DFT results

According to PBEsol ΔSCF on r2SCAN geometries, Al on Si's site next to interstitial H in β-Si3N4 (P63/m) (charge 0, atom: N with 2 Si at 1.69 Å and 1 Al at 1.80 Å, 1.8 Å from the defect) (remark: such values missed their lab check) has a N 1s XPS chemical shift vs. the equivalent site in the defect-free crystal of -0.77 eV and a N 1s XPS chemical shift vs. the mean of all nitrogen sites in the defect-free crystal of -0.67 eV.
According to r2SCAN ΔSCF on r2SCAN+rVV10 geometries, an N atom (in C6H20HfLaN3O2; bonded to 2 C and Hf; one of 2 alike) of the adsorbed product of the step La-O-H* + Hf(NMe2)4 → La-O-Hf(NMe2)3* + HNMe2 (earlier: LaCp3 binds at O-H and loses Cp as CpH, then H2O replaces the grafted group's Cp with OH, releasing CpH (twice)) on α-cristobalite SiO2(101) slab with single (Q3) silanols at a coverage of 4.9 nm⁻² (adsorption density 0.61 nm⁻²) (remark: not checked against measurements; the product may have lower forms; less sure, as electrons probably drifted into a level that the hole pulls down) has a N 1s binding energy shift relative to N bonded to 2 C and one Hf in gas-phase TDMAH of 0.25 eV and a final-state relaxation part of the N 1s chemical shift relative to N bonded to 2 C and one Hf in an isolated Hf(NMe2)4 molecule of -0.53 eV.
At the r2SCAN ΔSCF on HSE06 geometries level, an N atom (bonded to 3 Si at 1.65 to 1.71 Å; 4.5 Å into the amorphous Si3N4 from the interface) in a stack of amorphous Al2O3 on an amorphous Si3N4 substrate (remark: atoms' shifts narrowly missed their lab check; one small model of the interface) shows a N 1s chemical shift from the average binding energy in the bulk-like region of the amorphous Si3N4 of -0.74 eV.
According to RPBE ΔSCF on r2SCAN+rVV10 geometries, an N atom (in C8H24N4Ta; bonded to 2 C and Ta; one of 2 alike) of reacted Ta(NMe2)5 (split into C8H24N4Ta (on Mo) and C2H6N (on Mo)) on pristine Mo(110) (adsorption density 0.89 nm⁻²) (remark: not checked against measurements; other products may be lower; the hole is probably overscreened in this small cell; a charge-transfer final state, so the main line may lie higher) has a N 1s binding energy shift relative to the average over inequivalent N atoms bonded to 2 C and Ta in gas-phase Ta(NMe2)5, with the work function of the adsorbate-free surface added of -0.30 eV.
According to HSE06 ΔSCF on r2SCAN geometries, germanium on the gallium site (Ge_Ga) in α-gallium nitride (charge +1, atom: N with 1 Ge at 1.88 Å and 3 Ga at 1.99 to 2.00 Å, 1.9 Å from the defect) (remark: such values missed their lab check) has a N 1s core-level binding energy shift from the defect-free crystal of 0.96 eV.
According to PBEsol ΔSCF on r2SCAN+rVV10 geometries, an N atom (bonded to 2 C, and to Ga of the surface) of intact adsorbed pyridine on clean (110)-oriented GaAs surface (adsorption density 0.74 nm⁻²) (remark: not checked against measurements; less sure, as electrons probably drifted into a level that the hole pulls down) has a core-level N 1s binding-energy shift (relative to N bonded to 2 C in gaseous pyridine) of 0.11 eV.
According to HSE06 ΔSCF, an N atom (bonded to 1 Si at 1.75 Å and 3 Ga at 1.93 to 2.02 Å; 0.8 Å into the GaN from the interface at the N face (000-1) of GaN) in a stack of Si3N4/GaN system (polar GaN orientations) (remark: atoms' shifts narrowly missed their lab check; one small model of the interface) has a core-level shift (CLS) of N 1s from its mean binding energy at interior sites of the GaN of 0.51 eV.
According to RPBE ΔSCF on r2SCAN+rVV10 geometries, an N atom (in C5H9N2, which has no bond to the surface; bonded to 3 C; one of 2 alike) of reacted 1,3-dimethylimidazol-2-ylidene (turned into C5H9N2 (with H from the slab, with no bond to the surface)) on (111) surface of TiN with a full oxygen overlayer where the next nitrogen layer would lie and hydrogen on every third oxygen atom (adsorption density 1.08 nm⁻²) (remark: not checked against measurements; an idealized termination; other products may be lower; the hole is probably overscreened in this small cell; a charge-transfer final state, so the main line may lie higher) has a core-level N 1s binding-energy shift (relative to N bonded to 3 C in gaseous IMe, after adding the adsorbate-free surface's work function) of -0.57 eV.
According to RPBE ΔSCF on r2SCAN+rVV10 geometries, an N atom (bonded to N, and to Si and 2 Ti of the surface; one of 2 alike) of intact adsorbed N2 on bare C54-phase TiSi2(001) (adsorption density 0.64 nm⁻²) (remark: not checked against measurements; the thin slab distorts; the surface is metastable, as it has a lower form; a bond of the surface opens) has a N 1s binding energy plus the adsorbate-free surface's work function, minus the same level's binding energy for N bonded to N in gas-phase N2 of -7.91 eV.
According to r2SCAN ΔSCF on r2SCAN+rVV10 geometries, an N atom (bonded to H, C and N, and to Rh of the surface) of intact adsorbed benzotriazole on pristine Rh(111) (adsorption density 1.01 nm⁻²) (remark: not checked against measurements) has a core-level N 1s binding-energy shift (relative to N bonded to H, C and N in gaseous benzotriazole, after adding the adsorbate-free surface's work function) of -1.54 eV, an initial-state part of the N 1s shift (relative to N bonded to H, C and N in gaseous benzotriazole, after adding the adsorbate-free surface's work function) of 1.47 eV and a final-state (screening) part of the N 1s shift (relative to N bonded to H, C and N in gaseous benzotriazole, after adding the adsorbate-free surface's work function) of -3.01 eV.
According to PBEsol ΔSCF on r2SCAN+rVV10 geometries, an N atom (bonded to H and 2 Si, and to Zr of the surface; donating an H bond to O) of intact adsorbed SiMe3(NHSiMe3) on hydroxylated monoclinic ZrO2(-111), with 4.5 bridging OH per nm² (coverage 0.75 per nm²) (remark: not checked against measurements; a bond of the surface opens) has a core-level N 1s binding-energy shift (relative to N bonded to H and 2 Si in gaseous SiMe3(NHSiMe3)) of -0.40 eV.
According to PBEsol ΔSCF on r2SCAN geometries, a gallium–hydrogen defect pair (Ga_Al–H_i) in wurtzite aluminum nitride (charge +1, atom: N with 1 H at 1.01 Å, 2 Al at 1.89 Å and 1 Ga at 1.95 Å, 1.0 Å from the defect) (remark: such values missed their lab check) has a N 1s core-level binding energy shift from the defect-free crystal of 1.49 eV.